Simulation summary

Ti(CH3) adsorbed on the Si/Ti termination of Ti5Si3(0001) / RPBE//rev-vdW-DF2 (remark: the same calculation in rev-vdW-DF2 missed its lab check; the program warned about an electronic state) / formation energy, ΔE_form, using solid Ti, CH4 gas and H2 gas as references: 0.20 eV
alpha-quartz germanium(IV) oxide in P3121, #152, complex of a N-on-O substitution and interstitial H, charge 0, C1 symmetry, local vibrational mode: the highest of 3, mainly a stretch of N-H / PBEsol at r2SCAN's lattice / wave number within the harmonic approximation: 3270 cm-1
amorphous In-Zn oxide (In:Zn = 5:1), O atom (bonded to 3 In and 1 Zn; 3.23 Å from the defect) at interstitial H (charge -1; as a hydroxyl; nearest metals Zn at 2.3 Å, Zn at 2.6 Å, In at 2.7 Å, In at 2.7 Å and In at 3.0 Å) / LAK on r2SCAN geometries (remark: such values missed their lab check; a learned potential made the glass; it may ionize in a larger cell; metals trap two of the electrons, and in HSE06 such forms are almost never as stable as charge +1; includes a lasting rearrangement of the glass) / ¹⁷O C_Q: 1.86 MHz
adsorbed CH3CHI on a ruthenium (0001) surface already covered with 1.3 ethylbenzene molecules per square nanometer, 1.59 nm² cell, PhEt: ethylbenzene / RPBE//rev-vdW-DF2 (remark: the same calculation in rev-vdW-DF2 missed its lab check on clean surfaces; an adsorbed state may be short-lived; the clean surface's cell may differ in width) / E_ads − E_ads(clean surface), positive if weaker: 0.07 eV
Ti-doped 2H-MoTe2 (P63/mmc) with 4.17% of Mo sites substituted (5.4×10²⁰ cm⁻³), bulk layered crystal, periodic neutral dopants, undoped r2SCAN+rVV10 lattice, site symmetry mm2, no SOC / TASK on r2SCAN+rVV10 geometries (remark: not checked against measurements; another form is close in energy, and other methods may prefer it) / M_tot per dopant: 2 μ_B / local spin moment m_Ti: 0.22 μ_B / magnetic moment on the neighbours of Ti: -0.18 μ_B
amorphous Hf2Si2O5N2, reaction Hf-O + NH3 → Hf-NH2 + H-O of one molecule with one Hf-O bond, at one 2.02 Å bond picked for a low transition state, with the attacked Hf bonded to 6 O, and the leaving O to 2 Hf at an angle of 104° to the bond / PBE0-D3(BJ) on r2SCAN+rVV10 geometries (remark: the same calculation in r2SCAN+rVV10 missed its lab check on reaction energies; a learned potential made the glass; other bonds change too; the search is unsure in glasses with a metal; includes a lasting rearrangement of the glass) / reaction energy ΔE referenced to the isolated molecule and the bare glass, negative if favorable: -1.01 eV
interstitial H in amorphous In-Ta oxide (In:Ta = 5:1), charge -1, with H bonded to Ta at 1.77 Å, In at 2.05 Å, In at 2.14 Å, and 2.15 Å from the nearest O / DFT-r2SCAN (remark: a learned potential made the glass; this method's wavenumbers just missed their lab check) / largest harmonic wavenumber of the hydrogen vibrations: 1831 cm-1 / QTAIM charge of H: -0.49 e
H-terminated Ge(111) (one H per surface Ge atom), etch step (*Ge)GeHF2 + HF(g) + H2O(g) → *GeH + GeHF3(g) + H2O(g) (HF breaking the last Ge-Ge back bond, with H2O as the proton's relay), 1.25 nm² supercell / RPBE//r2SCAN+rVV10 (remark: not checked against measurements) / combined adsorption energy E_ads of both molecules in the pre-reaction complex (negative if favourable): -0.23 eV / E(separated products) − E(separated reactants): -0.14 eV / relative energy of the adsorbed product state (separated reactants = 0): 0.14 eV / ΔE_des for removal of both gas-phase products: -0.28 eV
gas-phase adduct of ReCl5 with HCOOH preceding protonolysis to Re(HCOO)Cl4 and HCl, spin triplet / ωB97X-V / Σq_Hirshfeld (atoms of reactant 1): -0.18 e / summed atomic spin populations Σρ_spin of the reactant 1 fragment: 1.98
interstitial H near the interface of pseudomorphic Al0.5Ga0.5N on GaN(0001), 2.6 Å into the Al0.5Ga0.5N from interface 2, the N face, (000-1), of GaN against Al0.5Ga0.5N, bonded to 1 Ga + 1 N at charge +1, bonded to 1 Al + 2 Ga at charge -1 / TASK (remark: one site in one model; the same calculation in HSE06 missed its lab check) / trap energy ET − EV for the +1/-1 transition, with respect to the GaN valence band: 2.25 eV
rutile (titanium(IV) oxide), Ir-on-Ti substitution, charge +3, spin 1, about D2h symmetry, nucleus: O with 1 Ir at 1.89 Å and 2 Ti at 2.10 Å, 1.89 Å from the atom with the most spin, mean of 2 alike / DFT-HSE06 (remark: the ground state is unsure) / ¹⁷O hyperfine coupling (Axx + Ayy + Azz)/3: 8.67 MHz / ¹⁷O dipolar hyperfine coupling T (A∥ = a_iso + 2T): 16.2 MHz / electric quadrupole interaction constant eQV_zz/h of O-17: 4.15 MHz / electric field gradient asymmetry parameter: 0.89 / site spin magnetisation (Voronoi-cell integration): -0.142 electrons / integrated s spin density inside the atomic PAW sphere: -0.003 electrons
Si2H6* dissociation to 2 SiH3* on Mo(321) pre-covered with 5.4 Si atoms/nm², 1.11 nm² surface supercell / optB88-vdW//rev-vdW-DF2 (remark: the same calculation in rev-vdW-DF2 missed its lab check on clean surfaces' barriers; an adsorbate has partly split; it may split as it lands; the barrier may be far too high, as the top wasn't joined to the reactant; no saddle, as the path falls straight to the products; further bonds break past the saddle) / forward barrier on the proposed reaction coordinate, measured from the adsorbed reactant: 0.88 eV
the reaction MoOCl3* → MoOCl2* + Cl* on Si-terminated Mo5Si3(110) / rev-vdW-DF2 (remark: the barrier may be too low, as DFT didn't follow the whole path) / r(Mo···Cl) of the scissile bond in the transition structure: 3.33 Å / absolute value of the transition-state imaginary frequency, frozen slab: 59 cm-1 / net adsorbate charge at the transition state from Bader analysis: -1.81 e / zero-point energy correction to the forward activation energy: -0.01 eV
amorphous In-Zn mixed oxide with a molar In-to-Zn ratio of 1:1, O atom (bonded to 1 In and 3 Zn at 1.95 to 2.14 Å), defect-free, melt-quenched sample 6 / r2SCAN with semicore states (remark: such values missed their lab check; a learned potential made the glass) / ¹⁷O C_Q: 1.50 MHz
Si-O bond breaking by H2O in the water-solvated Si(OSiH3)F2-OSiH3 cluster model of SiO2, +2 explicit H2O, pure H2O, associative / r2SCAN-D4/SMD//B3LYP-D4 (remark: this method missed its lab check) / G_rel of the reactant complex (RC) at 25 °C, with the infinitely separated reactants set to zero: 25.4 kJ/mol / G(TS1) − G(separated reactants) for Si–O formation at 25 °C: 38.2 kJ/mol / free energy of intermediate 1 (adduct) at 25 °C with respect to the separated reactants: 19.2 kJ/mol / G(TS2) − G(separated reactants) for H transfer at 25 °C: 48.8 kJ/mol / relative Gibbs energy of the adduct INT2 (25 °C, separated reactants as zero): 26.5 kJ/mol / free energy of adduct intermediate IM3 with respect to the isolated reactants at 25 °C: 38.8 kJ/mol
initially bare MgO(100), then modified (O replaced by 2 Cl: 2.8 per nm²), recoil ejection of Mg from the surface, kick along the outward normal to the Mg atom, which has 1 Mg-O and 3 Mg-Cl bonds to the surface and lies 0.40 Å below the highest atom, 1.41 nm² cell at 0 K, one trajectory after a recoil of 11.14 eV / r2SCAN molecular dynamics / restoring force on the magnesium atom at t = 50.97 fs: 1.53 eV/Å / restoring force on the magnesium atom at t = 64.21 fs: 1.33 eV/Å / restoring force on the magnesium atom at t = 77.35 fs: 0.63 eV/Å / restoring force on the magnesium atom at t = 95.06 fs: 0.29 eV/Å
gas-phase ion-pair formation e⁻ + GaMe3(NCMe) → GaMe2(NCMe)⁺ + CH3⁻ + e⁻, NCMe: acetonitrile / CCSD(T)//ωB97X-D3(BJ) (remark: not checked against measurements) / minimum energy thermochemically required for the reaction at 0 K: 7.98 eV
amorphous Si3N4 surface bearing 4.3 F nm⁻² and 4.3 NH nm⁻², surface Si atom (bonded to 4 N, and to N of the adsorbate; 1.5 Å below the adsorbate-free surface's top heavy atom) beside intact adsorbed NH3, adsorption density 0.86 nm⁻² / r2SCAN on r2SCAN+rVV10 geometries (remark: one small patch, and a learned potential made the glass; the surface is metastable, as it has a lower form) / Bader charge on Si in the ground state: 3.07 e / Si Bader charge (core-hole state, incl. hole charge): 2.89 e
(011) twin-boundary diffusion of interstitial O in C54 TiSi2, a shortest, c longest / DFT-r2SCAN (remark: not checked against measurements) / migration barrier along [100]: 1.11 eV / migration barrier along [01-1]: 0.78 eV / migration barrier along the easiest direction, referenced to bulk: 0.32 eV / migration barrier in the easiest direction minus the bulk's, plus the segregation energy: -0.47 eV
bare monoclinic HfO2(001), etch step SF6(g) → 2 F (each on 2 Hf) + SF4 (on 1 O), with the surface's O-Hf formed, and Hf-O parted (SF6 breaking its S-F bond), 1.06 nm² cell / HSE06-D3(BJ)//r2SCAN+rVV10 (remark: not checked against measurements; the surface is metastable, as it has a lower form) / activation energy Ea, referenced to the adsorbed state: 1.51 eV / TS energy relative to separated reactants: 1.17 eV / reverse barrier: 4.71 eV / overall activation energy, taken as the largest climb from any state to a later one: 1.51 eV
solid Tl(acac), molecular crystal, space group Iba2, 4 formula units per primitive cell / PBE0-D4//rev-vdW-DF2 (remark: the same calculation in rev-vdW-DF2 missed its lab check on differences between like compounds; the molecule's bonding changes as it leaves the crystal) / static-lattice sublimation energy: 113.3 kJ/mol / enthalpy of sublimation at 298 K: 108.4 kJ/mol / dispersion component (D4) of the static energy of sublimation: 93.5 kJ/mol
bare (110)-oriented surface of rutile-structured SnO2, C atom (in C5H7O2; bonded to O and 2 C; one of 2 alike) of reacted acetylacetone (enol) (split into C5H7O2 (on Sn) and H (on O)), adsorption density 0.78 nm⁻² / r2SCAN on r2SCAN+rVV10 geometries (remark: other products may be lower) / Bader charge on C in the ground state: 0.65 e / difference between the highest and lowest initial-state C 1s shifts of like atoms: 0.06 eV
otherwise hydrogen-covered silicon (110) face, band of the umbrella of CH3 bonded to Si (one mode per cell) at the reacting site after the step SiH3CH3(g) → SiH3* + CH3* (at two bonded surface atoms (bare Si and bare Si)), 1.3 nm² supercell / rev-vdW-DF2 (remark: the product may have lower forms) / wave number (harmonic): 1219 cm-1
interstitial H near the interface of Al2O3 on In-terminated InAs(001), 2.1 Å into the InAs from interface 2, the lower cation-terminated (001) face of InAs against Al2O3, bonded to 1 As at charge +1, bonded to 1 In at charge -1 / DFT-r2SCAN (remark: one site in one model; shallow levels aren't counted; includes a wider rearrangement of the stack) / stable charge state q for EF anywhere in the InAs band gap: 1 e